First-principles data

[transition-state theory on r2SCAN+rVV10 (no better than guessing on published processes)] bare Ru(0001) against amorphous Si₃N₄ having 4.3 NH₂ and 4.3 NH sites per nm², initial uptake of bis(ethylcyclopentadienyl)ruthenium after the inhibitor aniline (100 Pa; a full layer wherever it stays), precursor at 10 Pa (remark: this method missed its lab check on sticking probabilities; first steps on ideal surfaces, not a film's selectivity; one patch of a glass that a learned potential made; the slab has a lower form; this approach missed its lab check on selectivity; uptake on Ru(0001) may be too high; uptake on Si3N4 is rough): log10 of the ratio of the uptake rate on Ru(0001) to that on Si₃N₄ at 150 °C = 24.2, log10 of the ratio of the uptake rate on Ru(0001) to that on Si₃N₄ at 250 °C = 20.6, log10 of the ratio of the uptake rate on Ru(0001) to that on Si₃N₄ at 350 °C = 18.1